Crystal, Space group, Functional, Result
rhombohedral Sc3Ni8Sn, R3m, r²SCAN, shear modulus G 63.8 GPa; Young's modulus 169 GPa; transverse contraction ratio 0.32; calculated density 7.48 g/cm³; K 159 GPa; Ranganathan–Ostoja-Starzewski anisotropy index 0.34
triclinic C16H13N3, P-1, r2SCAN+rVV10, conduction-band effective mass 23° off the bc-plane normal 10 m0; electron effective mass at 12° from the normal to the ab plane 14 m0; conduction-band effective mass at 13° to the b direction 29 m0
monoclinic BaSr2MgI8, P2/m, r2SCAN+rVV10, barium 5p occupation number per atom 6.0; centre of gravity of the occupied Ba 5p states with respect to the top of the valence band -12.30 eV; iodine 5p occupation number per atom 5.7; centre of gravity of the occupied I 5p states with respect to the top of the valence band -1.26 eV
orthorhombic Cs2InP, Amm2, r2SCAN+rVV10, formation energy from the elements -0.41 eV atom⁻¹
orthorhombic MnCoB, Fmmm, r²SCAN, total magnetic moment per atom 0.63 μB per atom
trigonal LiAgPuCl6, P-31c, r2SCAN+U, μ_0M_s 0.21 T
triclinic KAm(SO4)2, P-1, r2SCAN shifted to the HSE06 gap, refractive index extrapolated to infinite wavelength 1.65; electronic dielectric constant 2.73; RI at 589 nm 1.67; Δn(λ → ∞) 0.042; birefringence (λ = 589 nm) 0.048; V_d 50
orthorhombic TaNb4B6, Cmmm, r²SCAN, density of electronic states at ε_F 0.26 per eV per atom